* SnIn₃Ag₁₀Sb₂ (Pm), neutral Sb-site vacancy (V_Sb) (next to 5 Ag, 2 In and 2 Sn), cell size N_atoms = 32: SOGGA density of states within about 0.4 eV of the Fermi level 0.345 states/eV per atom
* Sn₄Pt₃ (C2/m): r²SCAN lattice constant a 12.71 Å, lattice constant b 4.217 Å, lattice constant c 5.653 Å, density 12.04 g/cm³, mean distance to the nearest neighbour 2.692 Å, β of the conventional cell 105.0 °
* CoRuY₂Si₂ (P4̄m2), neutral Ru-site vacancy (V_Ru), cell size N_atoms = 24: HSEsol density of states within about 0.4 eV of the Fermi level 0.395 states/eV per atom
* In₄AgRh₅(101) slab (P4/mmm), 12.5 Å slab: r²SCAN+D3(BJ)-ATM density of states within about 0.2 eV of the Fermi level 0.491 states/eV per atom
* Ru₂B₃ (P6₃/mmc), Cl atom occupying a B lattice site (Cl_B) (6-fold site), 1-in-24 replacement: LDA (VWN) density of states within about 0.4 eV of the Fermi level 0.369 states/eV per atom
* SnAu₂In₂(0001) slab (P3̄m1), 12.8 Å slab: r²SCAN (remark: doubtful) work function 4.09 eV
* CoCrTi₂ (Fm3̄m), Zr atom occupying a Ti lattice site (Zr_Ti), 1-in-16 replacement: r²SCAN (remark: doubtful) density of states within about 0.4 eV of the Fermi level 0.957 states/eV per atom, spin polarisation near the Fermi level -33.02 %, net spin moment of the cell 17.26 μB, largest spin moment on one atom 2.649 μB
* Cu4BiP10 (R3m), Ge substituting for Bi, 1 in 4: r²SCAN+SOC (remark: doubtful: it includes the strain energy of another functional's geometry) substitution energy -0.21 eV
* Pt₄Co₂Fe₃ (C2/m): MACE-MPA-0 (machine-learned potential) volume 13.7 Å³/atom
* AlGe₉Si₂ (P1), pair in the close arrangement: PET-MAD-S 1.6 (machine-learned potential) interaction energy of the pair (negative for attraction) 0.737 eV
* Cr₂YbSi₂(100) slab (I4/mmm), 3.7 Å slab: mBEEF (remark: doubtful: it includes the strain energy of another functional's geometry) surface energy 1.73 J/m2
* V5CoPt4 (P4/mmm), (110) surface, 7.5 Å film: vdW-DF3-opt2 density of states within about 0.2 eV of the Fermi level 1.307 states/eV per atom
* FeCoPd4Ni10 (C2/m): r²SCAN mean distance from Co to its 12 nearest neighbours 2.470 Å, mean distance from Fe to its 12 nearest neighbours 2.477 Å
* TiZnN₂ (I4̄2d), neutral Ti-on-Zn antisite defect (Ti_Zn), cell size N_atoms = 40: r²SCAN+rVV10 calculated widest gap near the Fermi level 2.014 eV, calculated gap between filled and empty levels 0.000 eV
* Co₄MnGe₆(001) slab (I4̄2m), 4.3 Å slab: HISS (remark: doubtful) work function 5.12 eV
* Cs3Ag3P2 (R-3m): PET-OMat-S+D3(BJ) (machine-learned potential) formation energy -0.29 eV/atom
* AuMn₂N(112̄0) slab (R3̄m), 8.6 Å slab: HISS largest spin moment on one atom 3.704 μB
* Mg4Pt2GaSi (P-6m2): revTPSS density of states within about 0.4 eV of the Fermi level 0.191 states/eV per atom
* Ti₂HfN₃ (P1̄), neutral Hf-on-Ti antisite defect (Hf_Ti) (site 2 of 2), cell size N_atoms = 24: r²SCAN density of states within about 0.4 eV of the Fermi level 0.396 states/eV per atom
* In₂Te₅(II), nanosheet, 3-layer slab: HSE12 electron affinity 3.99 eV
* Rb2HfCl6, (10-11) film, about 12 Å thick ({111} on the underlying cubic axes), with Tl for the outermost Rb: HSE06 calculated band gap 5.22 eV
* CaRh3Ge2 (P6/mmm): HSEsol bulk modulus 164 GPa
* Cu₂ZrSi₂(100) slab (I4/mmm), 5.6 Å slab: GGA-PBEsol (remark: doubtful) density of states within about 0.2 eV of the Fermi level 0.392 states/eV per atom
* SnMo₂WS₈ (P3m1), neutral S-site vacancy (V_S) (site 3 of 8), cell size N_atoms = 36: HSE06 (remark: doubtful: the cells may differ in a second way, such as a distortion that only some of them made, so their differences needn't come from the stated change) density of states within about 0.4 eV of the Fermi level 0.011 states/eV per atom
* Sn₂Ca₄N (I4₁/amd): HSEsol calculated band gap 0.00 eV
* ordered Rb₀.₂K₀.₈F (C2/m): LDA calculated smallest direct gap 5.662 eV
* YZnGa (P63mc), Au substituting for Zn, 1 in 8: HSE06 density of states within about 0.4 eV of the Fermi level 0.223 states/eV per atom
* Pb5Se4Te (I4/mmm), (100) surface, 8.7 Å film: GGA-PBEsol calculated smallest direct gap 0.825 eV
* Mo₂NbSiC₄ (P3m1), Ge atom occupying a C lattice site (Ge_C) (next to 3 Nb and 1 Si), 1-in-16 replacement: GGA-PBEsol substitution energy 1.66 eV
* NiPt₂Co(112̄0) slab (R3̄m), 12.0 Å slab: r²SCAN magnetic moment 0.88 μB/atom
* Ba₆NO₃F₂ (C2/m): GGA-PBEsol lowest optical phonon at the zone centre (negative if imaginary) 67.09 cm⁻¹
* B3 ZnO, Te atom occupying an O lattice site (Te_O), 1-in-16 replacement: HSE06 calculated widest gap near the Fermi level 1.613 eV, calculated gap between filled and empty levels 1.613 eV [lab value: undoped ZnO (zinc blende, F-43m): band gap = 3.27 eV]